First-principles data

1. HgMnO3 (space group R-3c, no. 167): r2SCAN magnetic moment 0.00 μB/atom
2. Te6BrCl2 (space group C2/m): r2SCAN+rVV10 magnetic moment 0.00 μB/atom
3. SbPO4 (space group P2_1/m, no. 11): r2SCAN+rVV10 magnetic moment 0.00 μB/atom
4. Li2Mn4Se5 (space group I-4): r2SCAN+rVV10 magnetic moment 0.00 μB/atom
5. Mn2Cu5Zn (space group P4/mmm, no. 123): r2SCAN magnetic moment 1.00 μB/atom
6. Cs2KAg3Sb2 (space group R-3m, no. 166): r2SCAN magnetic moment 0.00 μB/atom
7. SrRh3Sb2 (space group P6/mmm, no. 191): r2SCAN magnetic moment 0.00 μB/atom
8. TaSe2 (space group Pnnm, no. 58): PBE magnetic moment 0.00 μB/atom
9. WMnB2 (space group Pmc2_1, no. 26): PBE magnetic moment 0.00 μB/atom
10. KLuTi2O6 (space group R3, no. 146): r2SCAN+U magnetic moment 0.00 μB/atom
11. VPN3 (space group C2/c, no. 15): r2SCAN (remark: the magnetic order is undecided) magnetic moment 0.20 μB/atom
12. PBr2Cl (space group P2_12_12_1, no. 19): r2SCAN+D4 magnetic moment 0.00 μB/atom
13. TlCuFe2S4 (space group Fmm2, no. 42): HSE06+D3 magnetic moment 0.00 μB/atom
14. Hf3GeB4 (space group P-6m2, no. 187): PBE magnetic moment 0.00 μB/atom
15. PtBe2 (space group Pnma): r2SCAN magnetic moment 0.00 μB/atom
16. CsMo3S3 (space group P6_3/m, no. 176): r2SCAN+rVV10 magnetic moment 0.00 μB/atom